[TASK] Zn_Si defect near the interface between amorphous SiO2 and the amorphous InGaZnO4 beneath it, 1.1 Å from interface 1 in a-SiO2, coordinated by 4 O (remark: one site in one model; shallow levels aren't counted; includes a wider rearrangement of the stack): lowest-formation-energy charge state with the Fermi level at the valence band edge of amorphous InGaZnO4 = 1 e, thermodynamically stable charge state for EF at the a-InGaZnO4 CBM = -2 e